| Crystal | Symmetry | Method | Lattice vibrational free energy at 50 K [meV/atom] | Lattice vibrational free energy at 100 K [meV/atom] | Lattice vibrational free energy at 200 K [meV/atom] | Lattice vibrational free energy at 298 K [meV/atom] | Lattice vibrational free energy at 600 K [meV/atom] | Lattice vibrational free energy at 1000 K [meV/atom] |
|---|---|---|---|---|---|---|---|---|
| ordered Ga0.5Al0.5As0.5P0.5 | #160 | r2SCAN meta-GGA | 45 | 43 | 29 | 7 | -103 | -307 |
| BaAlSi5O2N7 | P1 | r2SCAN meta-GGA | 103 | 102 | 96 | 85 | 23 | -109 |
| Hf6Co7Al16 | Fm-3m | r2SCAN meta-GGA | 44 | 42 | 29 | 7 | -101 | -304 |
| RbLi2Ga2(BO3)3 | #13 | r2SCAN meta-GGA | 96 | 94 | 85 | 71 | -5 | -155 |
| LaCrS3 | #62 | r2SCAN meta-GGA | 39 | 37 | 23 | -1 | -117 | -329 |
| RbEu2F8 | #12 | r2SCAN meta-GGA | 40 | 37 | 21 | -4 | -123 | -340 |
| ordered Mg0.5Hg0.5SiAs2 | #82 | r2SCAN meta-GGA | 38 | 33 | 15 | -14 | -143 | -373 |
| monoclinic nickel diphosphide | #15 | r2SCAN meta-GGA | 56 | 55 | 46 | 29 | -63 | -241 |